First-principles data

When rhombohedral CaNi4O8 (R-3m) is calculated with DFT (r2SCAN), the maximum atomic magnetic moment μ_max is 1.66 μB, the net magnetization is 0.00 T and the FM stabilisation energy against the most favourable competing order is -5 meV per magnetic atom.
When 2H-YCuO2 (P63/mmc) is calculated with r2SCAN+U+rVV10, the calculated direct gap Eg^dir is 3.49 eV.
When Y2Cu2Cd (Cmmm) is calculated with DFT (r2SCAN), the volume per atom is 21.2 A^3/atom.
We ran r2SCANh on monoclinic Na3B3As2O9 (P2_1/c) and found that its formation energy is -1.98 eV/atom.
When tetragonal LiNi4O5 (I4/m) (wavelength: 633, thickness: 10) is calculated with r2SCAN+U, the CIELAB a* is 29, the b* is 15, the chroma is 33, the solar-weighted absorptance of a planar surface is 64 %, the daylight transmittance at a film thickness of 10 nm is 92 % and the energy width of the hyperbolic regime is 1.43 eV.
We ran Boltzmann equation in r2SCAN, with Co's mass set to 27 on thiospinel ZnCo2S4 (temperature: 300, mass of: Co, mass: 27.0) and found that its off-diagonal share of the phonon thermal conductivity at 300 K from r2SCAN Boltzmann transport with one atomic species assigned a different mass is 1.59 %, its relative weight of four-phonon processes in the scattering of heat-conducting phonons at 300 K after changing the mass of one atomic species (r2SCAN Boltzmann transport) is 3.3 %, its mean free path above which phonons carry half of the heat at 300 K (Boltzmann transport equation, r²SCAN, altered mass for one element) is 167.3 nm, its BTE-calculated LTC along the a axis at 300 K using r2SCAN with one element assigned a different mass is 21.56 W/m·K, its κL along b at 300 K (r2SCAN, phonon BTE, modified mass for one element) is 21.56 W/m·K and its κL along c at 300 K (r2SCAN BTE, mass of one atomic species changed) is 21.56 W/m·K.
We ran r2SCAN+U+rVV10 on orthorhombic MnVO4 (Cmcm) (temperature: 300, grain: 50) (remark: without scattering by spins) and found that its lattice thermal conductivity along the most conductive direction at 300 K (BTE, r2SCAN+U) is 7.44 W/m·K, its average κL at 300 K without isotope scattering (r2SCAN+U, phonon BTE) is 6.77 W/m·K, its lattice thermal conductivity along the a axis at 300 K from the Boltzmann transport equation with r2SCAN+U is 7.42 W/m·K, its b-axis κL at 300 K from the phonon BTE with r2SCAN+U is 5.44 W/m·K and its r²SCAN+U Boltzmann transport lattice thermal conductivity κ_lat along [001] at 300 K is 7.44 W/m·K.
We ran hybrid DFT (HSE06) on orthorhombic LaLuO3 and found that its electronic contribution to the dielectric constant is 4.06, its frequency of the lowest Γ-point optical mode is 75 1/cm and its maximum phonon frequency ω_max at Γ (with NAC) is 632 1/cm.
We ran DFT (r2SCAN) on tetragonal Rh4Zn3Sn (P4/mmm) and found that its magnetization M is 0.00 μB per atom.
We ran DFT (r2SCAN) on rhombohedral Mg3In2Se6 (R3) and found that its r2SCAN-BTE κl ∥ a at 300 K is 3.61 W/m·K, its lattice thermal conductivity along the b axis at 300 K (BTE, r2SCAN) is 3.61 W/m·K, its lattice thermal conductivity κL in the c direction at 300 K from the phonon BTE with the r2SCAN functional is 4.20 W/m·K, its Λ50 at 300 K (phonon BTE, r2SCAN) is 89.3 nm, its directionally averaged lattice thermal conductivity κl at 300 K for a monoisotopic composition (Peierls–Boltzmann equation, r2SCAN) is 3.86 W/m·K and its proportion of heat-carrying phonon scattering due to four-phonon interactions in an r2SCAN BTE calculation at 300 K is 9.8 %.
When tetragonal Mg3UN4 (I4/mmm) is calculated with Meep, on r2SCAN with the gap of HSE06, the wire-grid polarizer extinction ratio at 365 nm is 1.7 dB and the wire grid polarizer transmission (365 nm) is 94 %.
When orthorhombic Zn3Sn2O7 (Cmc2_1) is calculated with strained cells' levels (r2SCAN, without spin-orbit coupling), the hole deformation potential Ξh is 1.4 eV.